Calculated properties

formula  symmetry  system  method  remark  maximum zone-center phonon frequency (no LO-TO splitting) [cm-1]
orthorhombic Na<sub>2</sub>Se (disodium selenide)  Fdd2  -  PET-OMat-S (machine-learned potential)  without LO-TO splitting  209
cubic CrFeCoSi  F-43m  -  DFT (r2SCAN)  doubtful; without LO-TO splitting  335
tetragonal La<sub>5</sub>YAu<sub>4</sub>In<sub>2</sub>  I4mm  -  DFT (PBEsol)  without LO-TO splitting  146
tetragonal TlP (thallium phosphide)  I4/m  at p = 1 GPa  DFT (PBEsol)  without LO-TO splitting  415
tetragonal RuAl<sub>2</sub>  I4/mmm  ε_[001] = +2.25%, uniaxial  DFT (PBEsol)  without LO-TO splitting  436
monoclinic TiSeTe  C2/m  -  rVV10  without LO-TO splitting  272
monoclinic Na<sub>2</sub>YBiTe<sub>4</sub>  P2/m  -  DFT (PBEsol)  without LO-TO splitting  171
orthorhombic PtNO<sub>2</sub>F<sub>6</sub>  Cmmm  -  r2SCAN+D3(BJ)  without LO-TO splitting  2446
orthorhombic TaNbGe  Fmmm  -  hybrid DFT (HSE06)  without LO-TO splitting  309
tetragonal Ga<sub>2</sub>Te<sub>5</sub> (digallium pentatelluride)  I4/m  -  DFT (LDA)  without LO-TO splitting  232
tetragonal Pt<sub>2</sub>CdAl  P4/mmm  -  DFT (PBEsol)  without LO-TO splitting  346
monoclinic PtSSe  C2/m  -  optPBE-vdW  without LO-TO splitting  312